Computed values

According to r²SCAN+rVV10, ZnAl2SiP4 in P2221 has a ρ of 2.87 g cm⁻³, an E_hull (compound itself excluded from the hull) of 16 meV per atom and an E_coh per atom of 4.07 eV atom⁻¹.

At the r²SCAN+D4, from the optical spectrum level, trigonal Zr2BCl2 in P-3m1 shows a Drude plasma energy ħω_p of 3.79 eV.

According to rev-vdW-DF2, hexagonal WB2Se2S2 in P-6m2 has a volume of 16.6 A^3/atom.

At the DFT-r2SCAN level, trigonal Pd2Tl2Pb in P-3m1 shows a formation energy per atom of -0.16 eV atom⁻¹.

At the DFT-PBEsol level, tetragonal NaGa2Ge2 in I4/mmm shows a logarithmic average phonon frequency ω_log of 8.4 meV, a London magnetic penetration depth of the defect-free crystal of 45 nm, an intrinsic coherence length ξ_0 of 261 nm, a superconducting gap anisotropy on the Fermi surface of 34 % and a λ⟨ω²⟩ of 127 meV².

According to DFT-r2SCAN, orthorhombic La2LuAl in Cmcm has a ρ of 6.91 g cm⁻³, an E_hull (compound itself excluded from the hull) of 48 meV per atom, an E_coh per atom of 4.15 eV atom⁻¹ and a Fermi-level density of states of 1.07 per eV per atom.

At the r²SCAN+rVV10 level, cubic CsNa2Sb in Fm-3m shows a ρ of 3.90 g cm⁻³, an E_hull (compound itself excluded from the hull) of 35 meV per atom and an E_coh per atom of 1.99 eV atom⁻¹.

At the r²SCAN+rVV10 level, tetragonal PbBrCl in P4/nmm shows a formation energy per atom of -1.24 eV atom⁻¹.